DFT results

When I41/amd TiO2(112) on Fd-3m MgSc2S4(100), fit 2 is calculated with r2SCAN+rVV10 with HSE06 band edges, the valence offset (film less substrate) is -1.82 eV and the conduction offset (film less substrate) is -0.835 eV.
When F-43m ZnS(110) on Fd-3m La2Zr2O7(110) is calculated with r2SCAN+rVV10 with HSE06 band edges, the valence offset (film less substrate) is 1.49 eV and the conduction offset (film less substrate) is -0.649 eV.
When the CaO2H2(0001)/Ca5P3O12F(0001) interface is calculated with r2SCAN+rVV10 with HSE06 band edges, the valence offset (film less substrate) is -0.147 eV and the conduction offset (film less substrate) is -1.55 eV.
When the SrTe(100)/Ta3I7(001) interface is calculated with r2SCAN+rVV10 with HSE06 band edges, the valence offset (film less substrate) is 0.971 eV and the conduction offset (film less substrate) is 1.93 eV.
We ran r2SCAN+rVV10 with HSE06 band edges on the SrO(100)/CaO(100) interface, fit 2 and found that its valence offset (film less substrate) is 0.313 eV and its conduction offset (film less substrate) is -0.224 eV.
We ran r2SCAN+rVV10 with HSE06 band edges on the InGaZnO4(11-20)/PbSe(111) interface and found that its valence offset (film less substrate) is -2.42 eV and its conduction offset (film less substrate) is 0.252 eV.
We ran r2SCAN+rVV10 with HSE06 band edges on the CaF2(110)/Cu3VSe4(110) interface and found that its valence offset (film less substrate) is -4.55 eV and its conduction offset (film less substrate) is 3.25 eV.
We ran r2SCAN+rVV10 with HSE06 band edges on the GaSb(110)/PbBr2(100) interface and found that its valence offset (film less substrate) is 2.73 eV and its conduction offset (film less substrate) is -0.174 eV.
We ran r2SCAN+rVV10 with HSE06 band edges on the GaS(0001)/cubic ZrO2(111) interface and found that its valence offset (film less substrate) is 1.13 eV and its conduction offset (film less substrate) is -1.59 eV.
When the hexagonal BN(0001)/SrMg2Bi2(10-11) interface is calculated with r2SCAN+rVV10 with HSE06 band edges, the valence offset (film less substrate) is -3.87 eV and the conduction offset (film less substrate) is 1.09 eV.
We ran r2SCAN+rVV10 with HSE06 band edges on the trigonal La2O3(0001)/MoSe2(0001) interface and found that its valence offset (film less substrate) is -1.32 eV and its conduction offset (film less substrate) is 2.55 eV.
We ran r2SCAN+rVV10 with HSE06 band edges on Fm-3m SrS(100) on Cmc21 Al4CO4(010) and found that its valence offset (film less substrate) is 1.99 eV and its conduction offset (film less substrate) is 0.202 eV.
We ran r2SCAN+rVV10 with HSE06 band edges on the PbTe(110)/RuSi(110) interface, fit 2 and found that its valence offset (film less substrate) is -0.560 eV and its conduction offset (film less substrate) is -0.871 eV.
When the ZrSiO4(110)/CuRhO2(01-12) interface is calculated with r2SCAN+rVV10 with HSE06 band edges, the valence offset (film less substrate) is -3.42 eV and the conduction offset (film less substrate) is 0.779 eV.
When the SnS2(0001)/MgI2(0001) interface is calculated with r2SCAN+rVV10 with HSE06 band edges, the valence offset (film less substrate) is -0.513 eV and the conduction offset (film less substrate) is -2.37 eV.
We ran r2SCAN+rVV10 with HSE06 band edges on the CaS(100)/NaN3(01-12) interface and found that its valence offset (film less substrate) is 1.15 eV and its conduction offset (film less substrate) is -0.690 eV.